Calculated properties

[TM] TiPtGa(11-20) surface (P63/mmc, no. 194), 4.4 Å slab: calculated band gap = 0.0 eV
[DFT (r2SCAN)] TiPd4Al3(11-20) surface (R-3m, no. 166), 8.7 Å slab: calculated band gap = 0.0 eV
[DFT (LDA)] Rb2K2BeAs2, slab cut parallel to the (11-20) plane, thickness t ≈ 8 Å (ordered-cell indices): calculated band gap = 0.0 eV
[DFT (r2SCAN)] Zr5In (Cmmm), (010) surface, 20.4 Å film: calculated band gap = 0.0 eV
[DFT (r2SCAN)] La5YIn6(001) surface (Immm, no. 71), 8.2 Å slab: calculated band gap = 0.0 eV
[DFT-PBEsol] HfCu2Al (P63/mmc, no. 194): calculated band gap = 0.0 eV
[DFT-PBEsol] MgVO3 (Cmcm, no. 63): calculated band gap = 0.9 eV
[PBEsol+DMFT] MnFeAu4Ag12 (P-1): calculated band gap = 0.0 eV
[PBEsol+DMFT] CrAl, (110) film, about 11 Å thick: calculated band gap = 0.0 eV
[GW (G0W0@r2SCAN)] Mo3WSe6S2 (Cm): calculated band gap = 1.2 eV
[vdW-DF3-opt1] CrSi2-type TaGe2: calculated band gap = 0.0 eV; vs expt.: band gap = 0 eV (C40, a metal, no gap)
[vdW-DF-cx] Cd4ZrSc3Bi4 (I-42m, no. 121): calculated band gap = 0.0 eV
[optB88-vdW] TiTaCu(100) surface (P4/nmm, no. 129), 6.4 Å slab: calculated band gap = 0.0 eV
[HISS] Bi3AsSe2(010) surface (C2/c, no. 15), 13.8 Å slab: calculated band gap = 0.0 eV
[hybrid DFT (HSE06)] Ta5Mo4Ni (P4/mmm): calculated band gap = 0.0 eV
[DFT-PBEsol] RaAg2SnS4 (I222), (010) surface, 10.8 Å film: calculated band gap = 1.2 eV
[hybrid DFT (HSE06)] Ta4AlSi (I422), (100) surface, 6.2 Å film: calculated band gap = 0.0 eV
[DFT-PBEsol] FrPbCO3F(11-20) surface (P-6m2, no. 187), 8.1 Å slab (remark: doubtful: the cell isn't fully relaxed): calculated band gap = 3.4 eV
[OFR2] ScRuNiZn (F-43m, no. 216): calculated band gap = 0.0 eV
[hybrid DFT (HSE06)] K2CdSbH (P21/m), (100) surface, 7.1 Å film: calculated band gap = 1.2 eV
[HISS+SOC] Hf2S3Se (Pm), sheet, 4 layers: calculated band gap = 1.9 eV
[hybrid DFT (HSE06)] ordered In0.8Ga0.2As0.6Sb0.4(11-20) surface (R3m, no. 160), 4.4 Å slab: calculated band gap = 2.0 eV
[DFT (r2SCAN)] Ta2RuNiSn2(110) surface (I-42d, no. 122), 8.6 Å slab: calculated band gap = 0.0 eV
[hybrid DFT (HSE06)] BaCu2In(11-20) surface (R-3m, no. 166), 4.5 Å slab: calculated band gap = 0.0 eV